DFT results

Q: What does r²SCAN+rVV10 give for BeBa2SiO2N2 (Pmna)?
A: The shear modulus of elasticity is 39 GPa and the Young's modulus is 104 GPa.

Q: What does r²SCAN+U+rVV10 give for CrOF (Pmmn)?
A: The shear modulus of elasticity is 62 GPa and the Young's modulus is 149 GPa.

Q: What does r²SCAN+U give for Ga2MoO6 (P42/mnm)?
A: The shear modulus of elasticity is 105 GPa and the Young's modulus is 272 GPa.

Q: What does r2SCAN give for NaAlO2 (Cm)?
A: The shear modulus of elasticity is 45 GPa and the Young's modulus is 116 GPa.

Task: estimate the r²SCAN+rVV10 result for SiTe (silicon monotelluride) (P2_1/c).
Answer: shear modulus of elasticity 16 GPa and Young's modulus 39 GPa

Task: estimate the r2SCAN result for Hf5MnGa3 (P63/mcm).
Answer: shear modulus of elasticity 69 GPa and Young's modulus 176 GPa

Task: estimate the r²SCAN+rVV10 result for Tl2HfCl6 (thallium hexachlorohafnate) (Fm-3m).
Answer: shear modulus of elasticity 11 GPa and Young's modulus 28 GPa

Q: What does r²SCAN+rVV10 give for Sn4Ga2In2Ba5Br2 (R-3m)?
A: The shear modulus of elasticity is 19 GPa and the Young's modulus is 48 GPa.

Q: What does r2SCAN give for lithium vanadium carbide (LiV4C4) (I4/mmm)?
A: The shear modulus of elasticity is 114 GPa and the Young's modulus is 284 GPa.

Task: estimate the r²SCAN+U result for lithium nickel titanium oxide (Li3Ni2TiO6) (C2).
Answer: shear modulus of elasticity 76 GPa and Young's modulus 191 GPa

Q: What does r2SCAN give for tantalum iron aluminum antimonide (Ta2Fe3AlSb) (Pnma)?
A: The shear modulus of elasticity is 124 GPa and the Young's modulus is 310 GPa.

Task: estimate the r²SCAN+rVV10 result for lanthanum palladium bismuth selenide (La12PdBi6Se5) (C2/m).
Answer: shear modulus of elasticity 31 GPa and Young's modulus 78 GPa

Q: What does r2SCAN give for cobalt cadmium nitride (Co3CdN) (Pm-3m)?
A: The shear modulus of elasticity is 96 GPa and the Young's modulus is 247 GPa.

Task: estimate the r2SCAN result for the Y-Co-In compound Y2CoIn (Cmcm).
Answer: shear modulus of elasticity 35 GPa and Young's modulus 87 GPa

Q: What does r²SCAN+rVV10 give for AlBe2SbTe2 (Cc)?
A: The shear modulus of elasticity is 38 GPa and the Young's modulus is 92 GPa.

Task: estimate the r2SCAN result for iridium palladium gold antimonide (IrPd8Au3Sb12) (P-31m).
Answer: shear modulus of elasticity 28 GPa and Young's modulus 76 GPa

Task: estimate the r2SCAN result for Pb2Ca7Ge7F48 (P1).
Answer: shear modulus of elasticity 15 GPa and Young's modulus 33 GPa

Task: estimate the r²SCAN+rVV10 result for CaPdSn2O6 (Cmmm).
Answer: shear modulus of elasticity 76 GPa and Young's modulus 199 GPa

Task: estimate the r2SCAN result for titanium niobium sulfide (TiNb4S4) (Cm).
Answer: shear modulus of elasticity 74 GPa and Young's modulus 187 GPa

Q: What does r²SCAN+rVV10 give for the Ag-Au-Bi compound AgAu3Bi2 (R-3m)?
A: The shear modulus of elasticity is 27 GPa and the Young's modulus is 74 GPa.

Task: estimate the r2SCAN result for AuSr2O2Cl (R-3m).
Answer: shear modulus of elasticity 18 GPa and Young's modulus 49 GPa

Q: What does r2SCAN give for Al7Au23La16SiI (P1)?
A: The shear modulus of elasticity is 23 GPa and the Young's modulus is 63 GPa.

Q: What does r²SCAN+rVV10 give for KSnF3 (potassium trifluorostannate(II)) (P-1)?
A: The shear modulus of elasticity is 11 GPa and the Young's modulus is 28 GPa.

Q: What does r2SCAN give for the Lu-Ni-In compound LuNiIn2 (Cmcm)?
A: The shear modulus of elasticity is 48 GPa and the Young's modulus is 122 GPa.